DFT results

| compound | space group | case | functional | remark | result |
|---|---|---|---|---|---|
| amorphous oxide with a metal composition of In:Ga:Zn = 1:3:6 | - | Zn atom (bonded to 4 O; 3.96 Å from the defect) at an O vacancy (charge 0; the missing O was bonded to 1 Ga and 2 Zn; nearest metals Ga at 1.5 Å, Zn at 1.6 Å, Zn at 2.6 Å, Ga at 2.9 Å and Zn at 3.7 Å) | r2SCAN | not checked against measurements; a learned potential made the glass; includes a lasting rearrangement of the glass; with the core hole its sign may differ | Zn 1s binding energy shift without final-state effects, relative to the Zn average in the defect-free film -0.07 eV; defect-induced initial-state shift in the Zn 1s binding energy of the same atom -0.04 eV |
| amorphous SiOCN with 11% H (modelled as Si40O40N18C10H14) | - | reaction Si-O + H2 → Si-H + H-O of one molecule with one Si-O bond, at one 1.66 Å bond picked for a low product, with the attacked Si bonded to 2 O, 1 N and 1 C, and the leaving O to 2 Si at an angle of 172° to the bond, at the transition state | r²SCAN+rVV10 | the glass is a bond-switching model | partial charge of the attacked silicon from Bader analysis 3.03 e; Bader charge of the leaving oxygen -1.50 e; q_Bader(attacking H of the molecule) -0.46 e; partial charge (Bader) on the transferred H 0.39 e |
| the reaction AlCl2F* → AlCl2* + F* on Al/Co-terminated CoAl(110) | - | - | RPBE//rev-vdW-DF2 | no saddle was found on the path | peak energy of the proposed reaction pathway with respect to the adsorbed reactant 0.60 eV; highest energy on the proposed pathway, relative to the vapor-phase reactant -0.52 eV |
| oxidation of the Si–Ge bond in the SiGe cluster model Si(GeH3)(OH)2-GeH3 by HO2⁻ in water | - | 1 M etchant, +3 explicit H2O, multi-step oxidation | DLPNO-CCSD(T)/CBS//B3LYP-D4 plus ωB97M-V/SMD solvation | this method missed its lab check; the change with temperature is unreliable; ωB97M-V's barriers for Ge and SiGe are far above those from measured etch rates | log10 of the pseudo-first-order Eyring rate constant per bond in s⁻¹ at 80 °C and 1 mol/L etchant 6.7 |
| polar orthorhombic (Pca21) Hf0.5Zr0.5O2 with Gd on 6.25% of the cation sites and compensating vacancies on 1.56% of the O sites | - | (001) film at +3% biaxial strain, one quasi-random Hf15Zr15Gd2O63 cell, lowest unconstrained path found for polarization reversal in 32 formula units | PBEsol | not checked against measurements; the path passes a structure below both polar states; its saddle is one of uniform reversal | polarization switching barrier 18.1 meV per formula unit |
| ZrRhGa | P-62m | r2SCAN structure | r2SCAN | - | average carrier speed at the Fermi level 3.99 ×10⁵ m/s |
| iridium interstitial in amorphous Hf41Si11N48 | - | largest-void insertion with ionic relaxation, mean of the per-site values | RPBE on r²SCAN geometries | the same calculation in r2SCAN missed its lab check; a learned potential made the glass; single hops understate the barrier to diffusion | lowest hopping barrier (single jump) 1.79 eV; saddle-point solution energy of the lowest-barrier hop vs. bulk Ir 1.31 eV |
| amorphous In-Ga-Zn oxide (In:Ga:Zn = 1:1:2) | - | Zn atom (bonded to 5 O at 2.01 to 2.18 Å), defect-free, quenched sample 3 | HSE06 on r²SCAN geometries | such values missed their lab check; a learned potential made the glass | ⁶⁷Zn C_Q 15.4 MHz |
| m-hafnium(IV) oxide | - | C-C pair (CO–CO), -2 charge state, on two oxygen sites, the first with 4 hafnium neighbors at 2.14–2.25 Å, the second with 3 at 2.04–2.14 Å | r2SCAN | - | Bader charge of one O atom 3.6 Å from the defect center -1.30 e; Bader charge of one O atom 4.5 Å from the defect center -1.30 e; Bader charge of one O atom 5.2 Å from the defect center -1.35 e; Bader charge of one O atom 5.3 Å from the defect center -1.34 e |
| coherent epitaxial Rh film on Os(0001) | - | - | rev-vdW-DF2 | the same calculation in r2SCAN+rVV10 missed its lab check on wetting | ΔE per atom for adding monolayer 1 from unstrained bulk metal (< 0 for wetting) -0.39 eV; energy change per atom on transferring metal from its unstrained bulk to monolayer 2 0.05 eV; energy change per atom on transferring metal from its unstrained bulk to monolayer 3 0.06 eV; surface energy change Δγ at 1 ML, with the film metal referenced to its bulk -0.95 J m⁻²; binding energy per atom of the first monolayer relative to free atoms (positive = bound) 6.50 eV; overlayer-to-subsurface energy difference per atom, E_sub − E_surf, for the first ML capped by one substrate layer 0.58 eV |
| an O vacancy with added 2 H near the interface of amorphous Al2O3 on bixbyite In2O3(001) | - | 5.2 Å into the amorphous Al2O3 from interface 1 | HSE06 | one site in one model; a nearby site is lower; a lower state of another sort isn't counted; a lower structure may be missing; the passivant doesn't stay bonded at the defect; includes a wider rearrangement of the stack; not checked against measurements | binding energy (positive if bound) relative to 2 free H atoms (Fermi level at the VBM of bixbyite In2O3) 11.21 eV; binding energy (positive if bound) relative to 2 free H atoms (Fermi level at mid-gap of bixbyite In2O3) 8.61 eV |
| Sc-doped Mo(110) (one substitutional Sc in the topmost layer) | - | - | BEEF-vdW on rescaled rev-vdW-DF2 geometries | the same calculation in rev-vdW-DF2 missed its lab check on pure metals | E_sub (Sc replacing Mo, solid Sc and Mo as references) -1.12 eV; segregation energy E_seg with respect to the same type of site at a depth of 4.4 Å (negative if this site is favoured) -0.93 eV |
| an N dangling bond (backed by three Ga) near the interface of Al2O3 on GaN(0001) | - | 1.0 Å into the GaN from interface 2, the N face, (000-1), of GaN against Al2O3, total charge 0, reaction: N• + H2 → N-H + H | LC-ωPBE | one path at one site in one model; the start is hardly a minimum; not checked against measurements | forward energy barrier 0.03 eV; energy difference between final and initial states, E_f − Ei -0.63 eV |
| gas-phase reaction Ru(MeCp)2 → Ru(MeCp) + MeCp | - | - | ωB97M-V//PBE0-D3(BJ) in PySCF | not checked against measurements; unsure, as CCSD(T) disagrees | DH_298 (bond dissociation enthalpy) 577.6 kJ/mol |
| layered hexagonal GaN alloyed with Sc (29.2% of the cation sublattice), flat layers imposed | - | no applied stress, one SQS realization with cell contents Ga34Sc14N48 | PBEsol | - | lattice constant a 3.435 Å; unit-cell parameter c 4.549 Å |
| low-density amorphous InGaZnO4 (4.75 g/cm³) | - | O atom (bonded to 3 In at 2.03 to 2.15 Å), quenched structure 6, no defects | LAK on r²SCAN geometries | such values missed their lab check; a learned potential made the glass | ¹⁷O quadrupolar coupling constant C_Q 5.41 MHz |
| self-trapped holes (a peroxide at charge +2) in amorphous In-Ga-Zn oxide (In:Ga:Zn = 1:1:4) | - | on atoms within a few Å of an O site at the top of the valence band, originally bonded to Zn at 1.90 Å, Zn at 2.00 Å, Zn at 2.04 Å, Zn at 2.05 Å | HSE06 (relaxed in HSE06) | a learned potential made the glass; not checked against measurements, and a related check on crystals missed; one site in one model; includes a lasting rearrangement of the glass | correlation energy U including structural relaxation -0.81 eV |
| an isolated pair of neutral Zr and La atoms | - | lowest electronic state found | scalar-relativistic r²SCAN | - | E(next) − E(lowest) for the electron configurations found at R = 0.45 Å 0.72 eV; E(next) − E(lowest) for the electron configurations found at R = 0.5 Å 0.01 eV; E(next) − E(lowest) for the electron configurations found at R = 0.6 Å 0.69 eV; E(next) − E(lowest) for the electron configurations found at R = 0.7 Å 0.02 eV; E(next) − E(lowest) for the electron configurations found at R = 0.8 Å 0.78 eV; E(next) − E(lowest) for the electron configurations found at R = 1.1 Å 0.18 eV |
| NO adlayer on Si-terminated CoSi2(111) | - | slab cell with a surface area of 1.12 nm² | r²SCAN+rVV10//rev-vdW-DF2 | not checked against measurements; the surface itself rearranges; at best metastable in rev-vdW-DF2 | average binding energy per adsorbate at 8.1 per nm², with negative meaning bound -2.06 eV |
| CuAu-I GaAlAs2 | - | Cr on the Ga site (CrGa), ordered compound, μi set to the pure elements | r²SCAN with HSE06 band edges | not checked against measurements | formation energy with the Fermi level at midgap 1.58 eV; ground-state defect charge for EF − EV = Eg/2 0.00 e |
| amorphous Si2N2O with 1.7 NH2, 3.4 OH and 3.4 NH per nm² | - | reaction N-H* + BCl3 → N-BCl2* + HCl, 1.18 nm² cell, gas at 10 Pa | transition-state theory on optB88-vdW//r²SCAN+rVV10 | r2SCAN+rVV10 missed its lab check on sticking probabilities; includes a surface proton's move; its edge-sharing tetrahedra may be unusually reactive; one patch of a glass that a learned potential made; the adsorbed by-product has given its proton to another atom; the slab has a lower form; with estimated vibrations | log10 of the site-normalized net reaction rate in s⁻¹ at 150 °C, with competing channels neglected 4.2; log10 of the site-normalized net reaction rate in s⁻¹ at 250 °C, with competing channels neglected 4.3; log10 of the site-normalized net reaction rate in s⁻¹ at 350 °C, with competing channels neglected 4.3; log10 of the site-normalized net reaction rate in s⁻¹ at 450 °C, with competing channels neglected 4.2 |
| uncovered (0001) face of ruthenium | - | C atom (in C6H5S; bonded to H and 2 C, and to Ru of the surface; C-C 1.44 Å, C-surface Ru 2.18 Å; one of 2 alike) of reacted PhSH (split into C6H5S (on Ru) and H (on Ru)), θ = 0.99 nm⁻² | r²SCAN+rVV10 | other products may be lower | interatomic distance between bonded C and H atoms 1.08 Å; height along the surface normal, measured from the adsorbate-free slab's topmost heavy atom 2.2 Å |
| a bilayer of α-In2Se3-type In2S3 (fourfold side down) on α-In2Se3-type In2S3 (fourfold side up) sliding from AcBbA BcCaB to AcBbA CaAbC stacking | - | sites lettered from the bottom, anions in capitals | HSE06-D3(BJ) on r²SCAN+rVV10 geometries | not checked against measurements; a layer's own planes slip at some shifts, so it may keep its form only by symmetry | change in the electrostatic potential jump, upper minus lower vacuum -44.6 mV; reversible 2D polarisation P⊥ (half the absolute change in perpendicular dipole moment per unit area) 0.198 pC/m |
| elementary step CH3CH2CH2CH3* + * → CH3CH2CH2CH2* + H* on Pt(111) | - | - | rev-vdW-DF2 | - | C-H separation at the saddle point for the dissociating bond 1.53 Å; modulus of the imaginary harmonic frequency of the transition structure on a rigid slab 928 1/cm; net adsorbate charge at the transition state from Bader analysis 0.21 e; zero-point energy correction to the forward activation energy -0.12 eV |
| one Ga atom on free-standing monolayer h-BN with a single B vacancy whose 3 rim atoms are replaced by O | - | - | rev-vdW-DF2 on r²SCAN+rVV10 geometries | the same calculation in r2SCAN+rVV10 missed its lab check | E_ads at the most favorable site, referenced to the isolated atom, positive for binding 0.43 eV; ETS (through-sheet penetration, free atom = 0) 2.88 eV; relative energy of the deepest site (zero: adatom on pristine sheet) -0.12 eV; energy at the top of the pass-through path measured from the adatom state on the pristine monolayer 3.18 eV |
| 5-atom Cu cluster on the W(110) surface | - | lowest-energy isomer identified, without surface reaction | r²SCAN+rVV10 | this method missed its lab check | binding energy per atom relative to isolated adatoms (positive = bound) 0.24 eV; detachment energy of one atom to an isolated adatom 0.32 eV; formation energy per atom relative to the bulk metal -0.03 eV; energy released per atom on forming the adsorbed cluster from free gas-phase atoms (positive if exothermic) 4.16 eV; reaction energy for dissociation into adsorbed fragments of 3 and 2 atoms 0.47 eV |
| YAl3N4 | No. 8 | Mg on the Y site (MgY), ordered alloy | r²SCAN with HSE06 band edges | such peaks were too low in GaN; this method missed its lab check on levels | peak emission energy Eem for electron capture at charge 0 (if radiative) 1.86 eV |
| reaction Mo((CH3)3CN)2(N(CH3)2)N* → Mo((CH3)3CN)2N* + N(CH3)2* on Mo/N-terminated β-Mo2N(001) | - | - | harmonic transition-state theory on rev-vdW-DF2 | this method missed its lab check on barriers; the program warned about an electronic state | log10 kf(200 °C) in s⁻¹ 5.9; log10 kf(300 °C) in s⁻¹ 7.3; log10 kf(400 °C) in s⁻¹ 8.2; log10 of the site-normalized backward rate constant in s⁻¹ at unit coverages, 300 °C 10.0 |
| Si(100)-2×1 surface with one NH2 and one H per dimer and all NH2 groups aligned on one side of the row | - | reaction N-H* + AlMe3 → N-AlMe2* + CH4 (first ligand exchange), A_cell = 1.18 nm² | transition-state theory on RPBE//r²SCAN+rVV10 | r2SCAN+rVV10 missed its lab check on barriers | log10 of the barrier-crossing rate in s⁻¹ per vacant site from the gas phase at 200 °C and 1 Torr -7.7; log10 of the barrier-crossing rate in s⁻¹ per vacant site from the gas phase at 300 °C and 1 Torr -6.5; log10 of the barrier-crossing rate in s⁻¹ per vacant site from the gas phase at 400 °C and 1 Torr -5.6; log10(k/s⁻¹) from the adsorbed state at 100 °C 1.3; log10(k/s⁻¹) from the adsorbed state at 200 °C 3.7; log10(k/s⁻¹) from the adsorbed state at 300 °C 5.3 |
| Si in place of one Mo atom 4.1 Å below the Si-terminated Mo3Si(110) surface | - | - | r²SCAN+rVV10 on rescaled rev-vdW-DF2 geometries | the same calculation in rev-vdW-DF2 missed its lab check on pure metals | E_sub (Si replacing Mo, solid Si and Mo as references) 1.16 eV |
| gas-phase reaction AlHBr2 → AlHBr + Br | - | - | ωB97M(2)//PBE0-D3(BJ) | not checked against measurements | reaction enthalpy at 298 K 422.6 kJ/mol |
| beta-Ga2O3 | C2/m | interstitial O next to interstitial O, charge -1, spin 1/2, about Ci symmetry, nucleus: Ga with 5 O at 1.84 to 1.98 Å, 1.97 Å from the atom with the most spin, mean of 2 alike | DD-PBE0 on HSE06 geometries | this charge is never the stable one; the sign means little, as η is near 1 | nuclear quadrupole coupling constant (NQCC) of gallium-69 22.9 MHz |